Calculated properties

According to LAK on r²SCAN geometries, a Zn atom (neighbours O at 1.88, 1.89, 2.03 and 2.04 Å; nearest metal In at 2.79 Å; 4.38 Å from the defect) at an O vacancy (charge +1; the missing O was bonded to 1 In, 2 Ga and 1 Zn; nearest metals Ga at 1.8 Å, Ga at 1.9 Å, In at 2.7 Å, Zn at 2.9 Å and Zn at 3.7 Å) in amorphous InGaZnO4 with a low mass density of 5.24 g cm⁻³ (remark: a learned potential made the glass; this form is never the stable one in HSE06) has an integrated s spin density within the atom's PAW sphere of 0.002 electrons, a p-projected spin density integrated over the atomic PAW sphere of 0.002 electrons and a d component of the site-projected spin magnetisation (PAW sphere) of 0.001 electrons.

According to HSE06 on r²SCAN geometries, an In atom (neighbours O at 2.08, 2.12, 2.14, 2.19 and 2.28 Å; nearest metal Zn at 3.06 Å; 5.3 Å from the defect) at an O vacancy (charge +1; the missing O was bonded to 2 In and 2 Zn; nearest metals In at 2.0 Å, Zn at 2.4 Å, In at 2.5 Å, Zn at 2.7 Å and Zn at 2.8 Å) in indium zinc oxide (amorphous, 1 In per 3 Zn) (remark: a learned potential made the glass; it may ionize in a larger cell; this form is never the stable one in HSE06) has an integrated s spin density within the atom's PAW sphere of 0.005 electrons, a p-projected spin density integrated over the atomic PAW sphere of 0.002 electrons and a d component of the site-projected spin magnetisation (PAW sphere) of 0.000 electrons.

At the r2SCAN meta-GGA level, an In atom (neighbours O at 2.04, 2.12, 2.17, 2.21 and 2.25 Å; nearest metal In at 3.13 Å; 3.01 Å from the defect) at an O vacancy holding one H (charge 0; as H on metal; the missing O was bonded to 3 In and 1 Ga; nearest metals In at 2.2 Å, Ga at 2.5 Å, In at 2.7 Å, In at 2.9 Å and Zn at 3.4 Å) in amorphous mixed oxide of indium, gallium and zinc in the atomic proportions 5:1:6 (remark: a learned potential made the glass; it may ionize in a larger cell; this form is never the stable one in HSE06) shows an integrated s spin density within the atom's PAW sphere of 0.003 electrons, a p-projected spin density integrated over the atomic PAW sphere of 0.002 electrons and a d component of the site-projected spin magnetisation (PAW sphere) of 0.001 electrons.

According to HSE06 on r²SCAN geometries, an In atom (neighbours O at 2.10, 2.16, 2.18, 2.19, 2.20 and 2.34 Å; nearest metal Zn at 3.11 Å; 3.91 Å from the defect) at interstitial H (charge 0; as H on metal; nearest metals Zn at 1.7 Å, In at 1.8 Å, Zn at 2.7 Å, Ga at 3.3 Å and In at 3.4 Å) in amorphous mixed oxide of indium, gallium and zinc in the atomic proportions 1:1:2 (remark: a learned potential made the glass; the structure isn't a minimum in HSE06; this form is never the stable one in HSE06) has an integrated s spin density within the atom's PAW sphere of -0.006 electrons, a p-projected spin density integrated over the atomic PAW sphere of -0.005 electrons and a d component of the site-projected spin magnetisation (PAW sphere) of 0.003 electrons.

At the r2SCAN meta-GGA level, an In atom (neighbours O at 2.09, 2.12, 2.14, 2.17 and 2.29 Å; nearest metal In at 3.03 Å; 2.27 Å from the defect) at an O vacancy (charge +1; the missing O was bonded to 4 In; nearest metals In at 2.0 Å, In at 2.0 Å, In at 2.3 Å, In at 3.6 Å and In at 3.7 Å) in amorphous mixed oxide of indium, gallium and zinc in the atomic proportions 5:1:3 (remark: a learned potential made the glass; it may ionize in a larger cell; this form is never the stable one in HSE06) shows an integrated s spin density within the atom's PAW sphere of 0.012 electrons, a p-projected spin density integrated over the atomic PAW sphere of 0.017 electrons and a d component of the site-projected spin magnetisation (PAW sphere) of 0.007 electrons.

At the LAK on r²SCAN geometries level, a Zn atom (neighbours O at 1.90, 2.00 and 2.00 Å; nearest metal Zn at 2.84 Å; 1.88 Å from the defect) at an O vacancy (charge +1; the missing O was bonded to 1 Ga and 3 Zn; nearest metals Zn at 1.7 Å, Zn at 1.9 Å, Zn at 2.2 Å, Zn at 2.9 Å and Ga at 2.9 Å) in amorphous mixed oxide of indium, gallium and zinc in the atomic proportions 1:3:6 (remark: a learned potential made the glass; this form is never the stable one in HSE06) shows an integrated s spin density within the atom's PAW sphere of 0.021 electrons, a p-projected spin density integrated over the atomic PAW sphere of 0.025 electrons and a d component of the site-projected spin magnetisation (PAW sphere) of 0.012 electrons.

At the r2SCAN meta-GGA level, an O atom (neighbours Ga at 1.83 Å (which has 3 O), Ga at 1.84 Å (4 O), Zn at 2.00 Å (4 O); 3.09 Å from the defect) at an O vacancy (charge +1; the missing O was bonded to 2 Ga and 1 Zn; nearest metals Ga at 1.8 Å, Ga at 1.9 Å, Zn at 2.6 Å, Ga at 3.5 Å and Ga at 3.8 Å) in gallium zinc oxide (amorphous, 1 Ga per 1 Zn) (remark: a learned potential made the glass; this form is never the stable one in HSE06) shows an integrated s spin density within the atom's PAW sphere of 0.003 electrons and a p-projected spin density integrated over the atomic PAW sphere of 0.042 electrons.

According to r2SCAN meta-GGA, an In atom (neighbours O at 2.14, 2.15, 2.22 and 2.30 Å; nearest metal Zn at 2.96 Å; 2.39 Å from the defect) with the most spin in its sphere at an O vacancy (charge +1; the missing O was bonded to 3 In and 1 Ga; nearest metals In at 2.4 Å, In at 2.4 Å, In at 2.6 Å, Ga at 2.9 Å and Zn at 3.1 Å) in amorphous mixed oxide of indium, gallium and zinc in the atomic proportions 1:2:1 (remark: a learned potential made the glass; it may ionize in a larger cell; this form is never the stable one in HSE06) has an integrated s spin density within the atom's PAW sphere of 0.161 electrons, a p-projected spin density integrated over the atomic PAW sphere of 0.039 electrons and a d component of the site-projected spin magnetisation (PAW sphere) of 0.000 electrons.

According to r2SCAN meta-GGA, an O atom (neighbours Ga at 1.87 Å (which has 4 O), Ga at 1.98 Å (3 O), Ga at 2.04 Å (5 O), In at 2.40 Å (6 O); 2.9 Å from the defect) at an O vacancy (charge +1; the missing O was bonded to 3 Ga; nearest metals Ga at 1.8 Å, Ga at 2.3 Å, Ga at 2.7 Å, Ga at 2.9 Å and Ga at 3.0 Å) in indium gallium oxide (amorphous, 1 In per 2 Ga) (remark: a learned potential made the glass; it may ionize in a larger cell; this form is never the stable one in HSE06) has an integrated s spin density within the atom's PAW sphere of 0.011 electrons and a p-projected spin density integrated over the atomic PAW sphere of 0.037 electrons.

According to HSE06 on r²SCAN geometries, an H atom (neighbours Zn at 1.70 Å (which has 4 O), In at 2.41 Å (4 O); nearest O at 2.34 and 2.62 Å) at an O vacancy holding two H (charge +1; as two H on metals; the missing O was bonded to 3 In; nearest metals In at 2.1 Å, In at 2.1 Å, In at 2.2 Å, Zn at 3.3 Å and Zn at 3.4 Å) in indium zinc oxide (amorphous, 5 In per 1 Zn) (remark: a learned potential made the glass; the structure isn't a minimum in HSE06; this form is never the stable one in HSE06) has an integrated s spin density within the atom's PAW sphere of 0.214 electrons.

At the r2SCAN meta-GGA level, an O atom (neighbours Ga at 1.83 Å (which has 3 O), In at 2.22 Å (5 O), In at 2.26 Å (6 O); 3.17 Å from the defect) at an O vacancy (charge +1; the missing O was bonded to 2 Ga and 1 Zn; nearest metals Ga at 1.8 Å, Ga at 1.8 Å, Zn at 2.7 Å, Ga at 3.5 Å and Zn at 3.5 Å) in amorphous mixed oxide of indium, gallium and zinc in the atomic proportions 2:3:1 (remark: a learned potential made the glass; this form is never the stable one in HSE06) shows an integrated s spin density within the atom's PAW sphere of 0.004 electrons and a p-projected spin density integrated over the atomic PAW sphere of 0.128 electrons.

At the r2SCAN meta-GGA level, a Ga atom (neighbours O at 1.83, 1.88, 2.03 and 2.14 Å; nearest metal In at 3.02 Å; 1.83 Å from the defect) at an O vacancy (charge +1; the missing O was bonded to 2 In and 1 Ga; nearest metals Ga at 1.8 Å, In at 2.0 Å, In at 2.9 Å, In at 3.3 Å and Zn at 3.3 Å) in amorphous In-Ga-Zn oxide (In:Ga:Zn = 3:1:1) (remark: a learned potential made the glass; this form is never the stable one in HSE06) shows an integrated s spin density within the atom's PAW sphere of 0.052 electrons, a p-projected spin density integrated over the atomic PAW sphere of 0.053 electrons and a d component of the site-projected spin magnetisation (PAW sphere) of 0.006 electrons.